Relaxed structures from a DFT study of S on O's site next to a vacancy of Ga in Ga2O3 (C2/m)

They can include metastable forms and reference structures, such as a clean host or a free molecule. Learned potentials proposed many of the starting structures, and made any amorphous part.

A periodic cell (Ga67O101S, charge -1), relaxed in HSE06:
169
Lattice="-3.3507 -4.5598 -11.2842 -1.3888 -12.1593 5.641 -10.8679 6.0797 -5.6454" pbc="T T T"
Ga -13.558 -1.529 -15.26
Ga -13.517 1.516 -15.251
O -13.075 -4.579 -13.52
O -13.086 -1.494 -13.503
O -13.084 1.539 -13.476
Ga -10.173 -0.092 -12.943
O -9.073 -1.509 -12.696
O -9.094 -4.583 -12.642
Ga -13.271 -3.043 -12.371
Ga -13.393 -6.073 -12.335
Ga -13.4 0.008 -12.317
O -11.511 0.019 -11.655
O -11.511 -6.1 -11.646
O -5.37 -4.552 -11.614
O -11.591 -3.034 -11.517
O -13.588 -4.616 -10.962
O -13.551 -7.628 -10.927
O -7.416 -6.1 -10.896
O -7.381 -3.004 -10.817
Ga -11.679 -4.505 -10.273
Ga -11.68 -1.568 -10.274
Ga -11.654 -10.66 -10.24
Ga -11.658 -7.596 -10.243
Ga -5.55 -6.089 -10.213
Ga -5.545 -3.045 -10.16
Ga -11.672 1.504 -10.244
O -9.749 -7.638 -9.904
O -3.649 -6.075 -9.909
O -9.762 -4.577 -9.894
O -9.756 -1.502 -9.917
O -9.755 1.53 -9.921
Ga -8.795 -9.188 -9.614
Ga -8.785 -6.099 -9.622
Ga -8.803 -3.041 -9.643
Ga -8.783 0.007 -9.61
O -12.033 -12.164 -9.08
O -11.988 -9.137 -9.086
O -5.888 -7.61 -9.076
O -11.995 -6.075 -9.097
O -12.008 -0.014 -9.087
O -11.996 3.025 -9.075
O -5.875 -4.57 -9.045
O -12.043 -3.032 -9.008
O -5.814 -1.478 -9.045
O -8.272 -12.171 -7.849
O -8.326 -9.136 -7.843
O -8.318 -6.083 -7.849
O -8.351 -3.036 -7.85
O -8.334 0.003 -7.837
Ga -5.405 -10.618 -7.31
Ga -11.557 -9.159 -7.302
Ga -5.384 -7.596 -7.314
Ga -11.561 -6.085 -7.322
Ga -5.412 -4.518 -7.277
Ga -11.479 -3.047 -7.293
Ga -5.424 -1.402 -7.253
Ga -11.561 0.001 -7.314
Ga -11.556 3.024 -7.298
O -4.452 -12.16 -7.026
O -10.575 -10.688 -7.013
O -4.397 -9.114 -7.029
O -10.586 -7.614 -7.021
O -4.447 -6.053 -7.008
O -10.552 -4.587 -6.992
O -4.457 -2.979 -7.003
O -10.56 -1.504 -6.989
O -10.567 1.511 -7.005
O -10.617 4.576 -7.011
Ga -8.666 -10.652 -6.695
Ga -8.676 -7.592 -6.71
Ga -8.65 -4.552 -6.694
Ga -2.55 -3.019 -6.657
Ga -8.66 -1.519 -6.687
Ga -8.607 1.527 -6.702
Ga -8.598 -13.678 -6.649
O -6.738 -13.672 -6.002
O -6.744 -10.627 -5.979
O -12.899 -9.112 -6.006
O -6.766 -7.572 -6.048
O -12.91 -6.043 -6.016
O -6.77 -4.524 -5.997
O -12.834 -3.041 -5.998
O -6.8 -1.504 -5.992
O -6.785 1.487 -5.855
O -8.836 -9.094 -5.294
O -2.72 -7.507 -5.277
O -8.829 -6.052 -5.288
O -2.703 -4.517 -5.266
O -8.832 -3.031 -5.268
O -8.888 -0.001 -5.273
O -8.88 3.044 -5.279
O -8.74 -12.069 -5.183
O -2.68 -1.5 -5.249
Ga -6.912 -8.989 -4.689
Ga -6.83 -12.213 -4.646
Ga -13.085 -7.606 -4.589
Ga -6.938 -5.981 -4.605
Ga -6.929 -2.975 -4.575
Ga -7.046 3.03 -4.583
Ga -7.084 0.027 -4.541
O -5.018 -15.198 -4.264
O -4.982 -12.166 -4.274
O -5.003 -9.054 -4.332
O -11.17 -7.575 -4.286
O -5.033 -5.997 -4.272
O -11.192 -4.551 -4.263
O -11.192 -1.536 -4.263
O -11.194 1.517 -4.28
O -5.014 -2.925 -4.249
O -5.114 0.141 -4.197
Ga -4.047 -10.597 -4.054
Ga -4.004 -13.694 -3.981
Ga -10.183 -9.094 -3.989
Ga -4.048 -7.525 -4.017
Ga -10.181 -6.056 -3.995
Ga -4.048 -4.466 -3.978
Ga -10.181 -3.044 -3.982
Ga -4.034 -1.354 -3.963
Ga -10.226 -0.008 -3.986
O -7.296 -7.478 -3.496
O -7.267 -4.496 -3.426
O -7.321 -1.496 -3.405
O -7.249 1.551 -3.354
S -7.244 -10.359 -2.867
Ga -5.638 1.478 -2.479
O -3.508 -10.634 -2.32
O -3.553 -13.684 -2.21
O -9.815 -9.077 -2.194
O -3.698 -7.631 -2.21
O -9.732 -6.068 -2.214
O -3.633 -4.578 -2.195
O -9.733 -3.043 -2.205
O -3.523 -1.522 -2.205
O -3.759 1.508 -2.128
O -6.269 -9.484 -1.748
Ga -6.944 -7.659 -1.726
Ga -6.804 -4.566 -1.653
Ga -6.818 -1.453 -1.638
O -5.894 -6.161 -1.376
O -11.972 -4.56 -1.379
O -5.841 -3.024 -1.365
O -5.767 -12.139 -1.182
Ga -3.869 -12.139 -1.119
Ga -3.701 -9.165 -1.132
Ga -3.932 -3.035 -1.067
Ga -10.105 -7.573 -1.038
Ga -3.982 -6.104 -1.026
Ga -10.047 -4.557 -1.044
Ga -3.865 -0.031 -0.989
O -8.212 -7.603 -0.386
O -2.063 -6.107 -0.384
O -8.15 -4.58 -0.361
O -2.048 -3.063 -0.365
Ga -6.157 -10.714 0.029
O -4.184 -10.539 0.13
O -4.104 -7.648 0.331
O -10.224 -6.08 0.366
O -4.112 -4.594 0.361
Ga -2.222 -7.596 1.046
Ga -2.228 -4.565 1.03
Ga -2.269 -10.64 1.055
O -6.472 -9.204 1.207
O -6.392 -6.174 1.387
Ga -5.423 -7.755 1.664
O -2.571 -12.144 2.197
O -2.577 -9.125 2.191
O -2.55 -6.079 2.204
Ga -2.067 -9.117 3.95
Ga -2.109 -12.146 3.974

A periodic cell (Ga67O101S, charge -2, net moment 1 μB), relaxed in HSE06:
169
Lattice="-3.3507 -4.5598 -11.2842 -1.3888 -12.1593 5.641 -10.8679 6.0797 -5.6454" pbc="T T T"
Ga -13.52 1.519 -15.257
O -13.07 -4.562 -13.494
O -13.085 -1.525 -13.497
O -13.084 1.502 -13.485
Ga -10.194 -3.014 -12.956
Ga -10.32 0.024 -13.011
O -9.197 -4.531 -12.653
O -9.24 -1.465 -12.687
Ga -13.395 -6.073 -12.331
Ga -13.414 -3.038 -12.334
Ga -13.453 -0.005 -12.311
O -11.506 -6.075 -11.653
O -5.39 -4.547 -11.651
O -11.53 -3.054 -11.651
O -11.585 -0.068 -11.645
O -7.434 -6.065 -10.913
O -13.57 -4.585 -10.92
O -7.454 -3.024 -10.922
O -13.509 -7.653 -10.84
Ga -11.6 -7.529 -10.268
Ga -11.7 -1.505 -10.252
Ga -11.748 1.582 -10.251
Ga -11.625 -10.737 -10.247
Ga -5.548 -6.072 -10.229
Ga -11.683 -4.551 -10.214
Ga -5.553 -3.029 -10.245
O -9.778 1.511 -10.051
O -9.735 -7.592 -9.909
O -3.632 -6.08 -9.919
O -9.768 -4.565 -9.905
O -9.782 -1.529 -9.921
Ga -8.808 0.003 -9.658
Ga -8.781 -9.14 -9.628
Ga -8.75 -6.066 -9.589
Ga -8.788 -3.039 -9.614
O -12.092 -12.264 -9.161
O -5.877 -7.6 -9.088
O -12.003 -6.099 -9.073
O -5.872 -4.542 -9.081
O -12.027 -3.033 -9.081
O -5.896 -1.51 -9.086
O -12.016 0.017 -9.094
O -12.08 3.046 -8.985
O -11.587 -9.475 -8.774
O -8.32 -12.15 -7.865
O -8.15 -9.083 -7.913
O -8.185 -6.017 -7.855
O -8.342 0.001 -7.882
O -8.32 -3.03 -7.843
Ga -5.424 -10.656 -7.316
S -11.037 -10.021 -7.306
Ga -5.468 -7.612 -7.307
Ga -11.519 -6.176 -7.273
Ga -5.438 -4.549 -7.295
Ga -11.549 -3.061 -7.308
Ga -5.421 -1.519 -7.307
Ga -11.568 -0.003 -7.325
Ga -11.551 3.045 -7.263
O -4.435 -12.18 -7.005
O -4.459 -9.127 -7.018
O -10.424 -7.519 -7.002
O -4.484 -6.092 -7.019
O -10.567 -4.57 -7.027
O -4.431 -3.035 -7.008
O -10.579 -1.522 -7.021
O -10.573 1.51 -7.023
O -10.563 4.573 -6.981
Ga -8.625 -10.567 -6.784
Ga -8.712 -13.649 -6.693
Ga -8.648 -7.566 -6.738
Ga -8.671 -4.556 -6.676
Ga -2.49 -3.035 -6.691
Ga -8.668 -1.514 -6.699
Ga -8.67 1.521 -6.736
O -6.793 -13.674 -6.014
O -6.771 -10.658 -6.029
O -6.79 -7.598 -5.995
O -12.905 -6.06 -6.007
O -6.763 -4.528 -5.98
O -6.775 -1.509 -6.014
O -6.784 1.518 -6.035
O -13.102 -9.093 -5.819
O -8.863 -12.141 -5.328
O -8.808 -9.151 -5.312
O -2.738 -7.642 -5.276
O -2.783 -4.647 -5.263
O -8.827 -3.027 -5.269
O -2.774 -1.414 -5.261
O -8.83 -0.006 -5.3
O -8.843 3.019 -5.332
O -8.797 -6.018 -5.24
Ga -6.957 -12.157 -4.624
Ga -6.961 -9.121 -4.609
Ga -13.107 -7.633 -4.605
Ga -6.961 -6.069 -4.574
Ga -6.947 -3.044 -4.591
Ga -6.956 -0.015 -4.608
Ga -6.945 2.981 -4.637
O -5.028 -15.197 -4.277
O -5.036 -12.166 -4.29
O -5.051 -9.133 -4.271
O -11.139 -1.533 -4.258
O -5.064 0.012 -4.253
O -11.151 1.517 -4.282
O -11.178 -7.581 -4.229
O -5.068 -6.096 -4.245
O -11.15 -4.556 -4.248
O -5.048 -3.033 -4.242
Ga -10.204 -9.115 -4.078
Ga -4.049 -13.676 -3.963
Ga -4.052 -10.647 -3.98
Ga -4.067 -7.611 -3.98
Ga -10.163 -6.081 -3.977
Ga -4.08 -4.57 -3.964
Ga -10.149 -3.05 -3.95
Ga -4.066 -1.507 -3.966
Ga -10.163 -0.001 -3.993
Ga -10.157 3.039 -3.995
O -7.288 -10.648 -3.457
O -7.307 -7.61 -3.441
O -7.288 -4.545 -3.397
O -7.299 -1.521 -3.434
O -7.313 1.498 -3.45
O -9.741 -9.134 -2.277
O -3.597 -13.669 -2.203
O -3.592 -10.641 -2.21
O -3.586 -7.601 -2.212
O -9.7 -6.066 -2.184
O -3.604 -4.558 -2.196
O -9.7 -3.056 -2.161
O -3.617 -1.504 -2.189
O -3.611 1.543 -2.2
Ga -6.822 -10.637 -1.687
Ga -6.812 -7.601 -1.684
Ga -6.808 -1.501 -1.671
Ga -6.823 -4.551 -1.627
O -5.841 -12.147 -1.387
O -5.832 -9.12 -1.386
O -5.835 -6.079 -1.388
O -11.96 -4.559 -1.355
O -5.84 -3.026 -1.349
Ga -3.912 -9.126 -1.053
Ga -10.042 -7.624 -1.094
Ga -3.921 -12.161 -1.028
Ga -3.919 -6.08 -1.046
Ga -10.052 -4.574 -0.99
Ga -3.918 -3.034 -1.039
Ga -3.931 0.018 -1.037
O -2.022 -9.124 -0.366
O -8.166 -7.618 -0.402
O -2.029 -6.083 -0.37
O -8.128 -4.553 -0.253
O -2.039 -3.033 -0.341
O -4.059 -7.621 0.343
O -4.09 -10.619 0.362
O -10.177 -6.046 0.408
O -4.083 -4.565 0.354
Ga -2.188 -10.662 1.033
Ga -2.176 -7.619 1.031
Ga -2.201 -4.564 1.049
O -6.338 -6.14 1.291
O -6.42 -9.14 1.353
Ga -5.387 -7.65 1.64
Ga -5.426 -10.653 1.657
O -2.548 -12.159 2.21
O -2.536 -9.13 2.201
O -2.517 -6.103 2.191
Ga -2.082 -12.159 3.975
Ga -2.093 -9.13 3.978

A periodic cell (Ga67O101S, charge -2, net moment 1 μB), relaxed in HSE06:
169
Lattice="-3.3507 -4.5598 -11.2842 -1.3888 -12.1593 5.641 -10.8679 6.0797 -5.6454" pbc="T T T"
Ga -13.507 1.517 -15.259
O -13.091 -4.581 -13.525
O -13.095 -1.493 -13.507
O -13.092 1.539 -13.479
Ga -10.177 -0.106 -12.953
O -9.094 -1.531 -12.712
Ga -13.285 -3.044 -12.374
Ga -13.403 -6.077 -12.339
Ga -13.408 0.008 -12.319
O -11.516 -6.095 -11.664
O -11.517 0.015 -11.664
O -5.366 -4.564 -11.617
O -11.609 -3.039 -11.525
O -13.598 -4.628 -10.958
O -13.56 -7.626 -10.931
O -7.422 -6.1 -10.902
O -7.393 -3.039 -10.823
Ga -11.66 -10.669 -10.25
Ga -11.664 -7.601 -10.257
Ga -11.689 -4.512 -10.281
Ga -11.694 -1.578 -10.277
Ga -11.678 1.503 -10.257
Ga -5.546 -6.092 -10.221
Ga -5.548 -3.063 -10.169
O -9.754 -7.648 -9.917
O -3.642 -6.072 -9.917
O -9.769 -4.595 -9.916
O -9.773 -1.524 -9.923
O -9.759 1.523 -9.941
Ga -8.815 -3.058 -9.651
Ga -8.796 -9.199 -9.634
Ga -8.79 -6.112 -9.626
Ga -8.8 -0.012 -9.644
O -12.067 -12.163 -9.083
O -11.997 -9.141 -9.097
O -5.878 -7.609 -9.074
O -11.992 -6.086 -9.106
O -11.999 -0.012 -9.1
O -11.991 3.026 -9.088
O -5.876 -4.586 -9.046
O -12.045 -3.046 -9.021
O -5.833 -1.535 -9.049
O -8.265 -12.175 -7.863
O -8.335 -9.134 -7.861
O -8.361 -3.051 -7.857
O -8.368 -0.011 -7.86
O -8.334 -6.09 -7.848
Ga -5.404 -10.621 -7.317
Ga -11.56 -9.167 -7.314
Ga -5.388 -7.595 -7.307
Ga -11.563 -6.094 -7.329
Ga -5.426 -4.515 -7.275
Ga -11.558 -3.056 -7.28
Ga -5.422 -1.392 -7.266
Ga -11.562 -0.004 -7.324
Ga -11.555 3.026 -7.309
O -4.456 -12.166 -7.028
O -10.579 -10.694 -7.034
O -4.402 -9.112 -7.013
O -10.583 -7.625 -7.029
O -4.455 -6.049 -7.008
O -10.574 -4.582 -6.996
O -4.466 -2.978 -6.999
O -10.586 -1.525 -6.997
O -10.565 1.512 -7.024
O -10.592 4.565 -7.024
Ga -8.623 -13.673 -6.651
Ga -8.66 -10.664 -6.725
Ga -8.675 -7.605 -6.708
Ga -8.667 -4.557 -6.69
Ga -2.558 -3.015 -6.665
Ga -8.681 -1.533 -6.704
Ga -8.61 1.52 -6.713
O -6.747 -13.682 -5.993
O -6.76 -10.621 -6.031
O -12.904 -9.121 -6.018
O -6.768 -7.582 -6.032
O -12.895 -6.09 -6.021
O -6.783 -4.531 -5.995
O -6.809 -1.5 -6.013
O -6.772 1.525 -5.888
O -8.81 -12.146 -5.274
O -8.836 -9.099 -5.3
O -2.735 -7.508 -5.28
O -8.829 -6.068 -5.273
O -2.71 -4.519 -5.272
O -8.844 -3.036 -5.274
O -2.694 -1.511 -5.259
O -8.887 0.002 -5.298
O -8.884 3.046 -5.302
Ga -6.9 -9.018 -4.671
Ga -6.889 -12.225 -4.64
Ga -13.087 -7.601 -4.606
Ga -6.947 -6.015 -4.57
Ga -6.937 -2.981 -4.586
Ga -7.069 0.032 -4.576
Ga -7.06 3.027 -4.583
O -5.016 -15.205 -4.27
O -5.005 -12.164 -4.275
O -5.006 -9.073 -4.282
O -11.171 -7.585 -4.291
O -5.037 -5.998 -4.274
O -11.216 -4.55 -4.278
O -5.023 -2.918 -4.255
O -11.192 -1.531 -4.278
O -11.18 1.523 -4.287
O -5.111 0.156 -4.246
Ga -4.023 -13.686 -3.987
Ga -4.037 -10.616 -4.023
Ga -10.191 -9.102 -4.009
Ga -4.045 -7.525 -3.992
Ga -10.207 -6.052 -4.003
Ga -4.057 -4.46 -3.983
Ga -10.203 -3.049 -3.991
Ga -4.043 -1.338 -3.973
Ga -10.218 -0.008 -3.997
Ga -10.199 3.037 -3.985
O -7.236 -7.536 -3.439
O -7.274 -4.501 -3.429
O -7.328 -1.492 -3.429
O -7.273 1.531 -3.38
S -7.397 -10.608 -3.074
Ga -5.588 1.516 -2.588
O -3.49 -10.629 -2.295
O -3.571 -13.681 -2.215
O -9.772 -9.101 -2.223
O -3.599 -7.568 -2.218
O -9.739 -6.067 -2.227
O -3.615 -4.541 -2.206
O -9.743 -3.047 -2.215
O -3.526 -1.505 -2.215
O -3.724 1.517 -2.126
Ga -6.808 -7.687 -1.651
Ga -6.804 -4.54 -1.656
Ga -6.822 -1.416 -1.661
O -5.861 -6.096 -1.374
O -11.976 -4.563 -1.377
O -5.848 -2.992 -1.378
O -5.74 0.01 -1.42
O -5.792 -9.159 -1.255
O -5.784 -12.092 -1.244
Ga -3.87 -12.127 -1.109
Ga -3.874 -9.129 -1.117
Ga -10.068 -7.583 -1.064
Ga -10.054 -4.559 -1.051
Ga -3.937 -3.014 -1.074
Ga -3.956 -6.077 -1.038
Ga -3.879 -0.011 -0.994
O -2.04 -9.106 -0.354
O -8.191 -7.607 -0.386
O -2.047 -6.072 -0.383
O -8.157 -4.571 -0.371
O -2.04 -3.046 -0.369
Ga -6.142 -10.628 -0.026
O -4.13 -10.632 0.202
O -4.09 -7.593 0.376
O -10.219 -6.082 0.352
O -4.103 -4.569 0.356
Ga -2.331 -10.636 1.048
Ga -2.233 -7.601 1.04
Ga -2.217 -4.562 1.023
O -6.497 -9.261 1.389
O -6.404 -6.184 1.38
Ga -5.431 -7.767 1.664
O -2.557 -12.16 2.201
O -2.574 -9.12 2.204
O -2.525 -6.068 2.197
Ga -2.1 -12.158 3.973
Ga -2.082 -9.121 3.961
